DFT results

With r2SCAN+D3(BJ), we obtain for Ge3Cl8 (space group F-43c, no. 219) (remark: doubtful) a hole effective mass (harmonic mean over directions) of 4.976 m0. Calculations on C4H3BrN2 (space group P2_1/c, no. 14) with r2SCAN+D4 yield a hole effective mass (harmonic mean over directions) of 1.879 m0. Measurements on unstrained CdSiP2 (chalcopyrite, I-42d) find a hole mass of 0.7 m_e. Calculations on CdSiP2 (space group I-42d) (-1.6% uniaxial strain along [110]) with PBEsol yield a hole effective mass (harmonic mean over directions) of 0.269 m0, a ΔE vs. the undeformed cell of 1.794 meV atom⁻¹ and a σ_uniaxial (tensile > 0) of -1.728 GPa. With rVV10, we obtain for C8H4As2 (space group P21/c) (at 4 GPa) (remark: doubtful: the cell isn't fully relaxed) a hole effective mass (harmonic mean over directions) of 0.583 m0. With LDA, we obtain for silver metaniobate (space group R-3, no. 148) a hole effective mass (harmonic mean over directions) of 2.004 m0. With PBEsol, we obtain for MoTa2O8 (space group Cmm2, no. 35) (+1.6% equibiaxial strain in (100)) a hole effective mass (harmonic mean over directions) of 2.514 m0, a ΔE vs. the undeformed cell of 8.180 meV atom⁻¹ and an average of the two in-plane principal stresses (tension taken as positive) of 5.846 GPa. Calculations on CdAs2S4 (space group R-3m, no. 166) with rSCAN yield a hole effective mass (harmonic mean over directions) of 0.946 m0. With LDA, we obtain for HfAl2SrO6 (space group R32, no. 155) (remark: doubtful) a hole effective mass (harmonic mean over directions) of 1.053 m0. Calculations on vacancy-ordered double perovskite Rb2SeBr6 (pressurized to 8 GPa) with PBEsol (remark: doubtful) yield a hole effective mass (harmonic mean over directions) of 0.677 m0. With rVV10, we obtain for C3Cl3N3 (space group C2/c, no. 15) (pressurized to 8 GPa) a hole effective mass (harmonic mean over directions) of 1.227 m0. With AM05, we obtain for NaBrF6 (space group R-3m, no. 166) a hole effective mass (harmonic mean over directions) of 1.464 m0. With r2SCAN, we obtain for SrAsH (space group R3m) (+0.75% biaxial strain in the (0001) plane) a hole effective mass (harmonic mean over directions) of 0.292 m0, a 50th-percentile optical transition energy of 4.625 eV, a ΔE vs. the undeformed cell of 0.529 meV atom⁻¹ and an average of the two in-plane principal stresses (tension taken as positive) of 0.555 GPa. With PBEsol, we obtain for In2Ga3N5 (space group Cm) a hole effective mass (harmonic mean over directions) of 0.182 m0. With LDA, we obtain for Na3TeF (space group Pm-3m) (+0.5% biaxial strain in the (001) plane) (remark: doubtful) a hole effective mass (harmonic mean over directions) of 0.731 m0. Calculations on ordered Mg0.5Cd0.5S (space group P3m1, no. 156) (+1% equibiaxial strain in (10-10)) with GLLB-SC yield a hole effective mass (harmonic mean over directions) of 0.673 m0. With PBEsol, we obtain for ZnMgSi2P4O16 (space group C2/m, no. 12) a hole effective mass (harmonic mean over directions) of 1.655 m0. Calculations on GaB4AsSb4 (space group R3m, no. 160) with PBEsol yield a hole effective mass (harmonic mean over directions) of 0.210 m0. With PBEsol, we obtain for Hg2MgS3 (space group Cc, no. 9) a hole effective mass (harmonic mean over directions) of 0.249 m0 and a 50th-percentile optical transition energy of 4.295 eV. Calculations on ZnN2O6 (space group Pa-3, no. 205) (uniaxially strained by -2.4% along [110]) with r2SCAN+D3(BJ) yield a hole effective mass (harmonic mean over directions) of 3.427 m0. When unstrained ZnSe (F-43m) is measured, the hole mass is 0.6 m_e (density-of-states). With PBEsol, we obtain for zinc monoselenide (space group P4_2/mnm, no. 136) (biaxially strained by +1.5% in the (100) plane, cell otherwise fixed) a hole effective mass (harmonic mean over directions) of 0.329 m0, a ΔE vs. the undeformed cell of 4.106 meV atom⁻¹ and an average of the two in-plane principal stresses (tension taken as positive) of 1.994 GPa. With GLLB-SC, we obtain for BiLi9Sb2 (space group Immm, no. 71) (+0.75% equibiaxial strain in (001)) a hole effective mass (harmonic mean over directions) of 0.283 m0. Calculations on LaSr2O3F (space group P4/nmm, no. 129) with optPBE-vdW (remark: doubtful) yield a hole effective mass (harmonic mean over directions) of 1.297 m0. Calculations on C20F14N4 (space group P-1, no. 2) (pressurized to 3 GPa) with rVV10 (remark: doubtful) yield a hole effective mass (harmonic mean over directions) of 5.893 m0. Calculations on Ge4SSe3 (space group Pm) (-2% uniaxial strain along [010]) with r2SCAN+rVV10 yield a hole effective mass (harmonic mean over directions) of 0.987 m0, a ΔE vs. the undeformed cell of 1.788 meV atom⁻¹ and a σ_uniaxial (tensile > 0) of -1.248 GPa. Calculations on Ni3Ba2O8 (space group C2/m, no. 12) with PBEsol (remark: doubtful: the gap is so narrow that the bands may be inverted) yield a hole effective mass (harmonic mean over directions) of 4.068 m0. Calculations on SnBa2Te3 (space group C2/c, no. 15) (pressurized to 4.5 GPa) with LDA (remark: doubtful) yield a hole effective mass (harmonic mean over directions) of 0.416 m0. With r2SCAN+rVV10, we obtain for C30H12O4 (space group P-1, no. 2) (pressurized to 6 GPa) a hole effective mass (harmonic mean over directions) of 0.993 m0. Calculations on SNF3 (space group Pnma, no. 62) (pressurized to 6 GPa) with r2SCAN+D3(BJ) yield a hole effective mass (harmonic mean over directions) of 1.938 m0. Calculations on germanium(IV) oxide (space group P2_1/c, no. 14) with HSE06 (remark: doubtful) yield a hole effective mass (harmonic mean over directions) of 6.052 m0. With PBEsol, we obtain for Ga2AlN3 (space group Cmc2_1, no. 36) a hole effective mass (harmonic mean over directions) of 0.547 m0. With WC, we obtain for LiAg2PCl6 (space group R3) (remark: doubtful) a hole effective mass (harmonic mean over directions) of 1.414 m0. With EV93, we obtain for CdMg3CsP3 (space group Pmm2, no. 25) a hole effective mass (harmonic mean over directions) of 1.563 m0.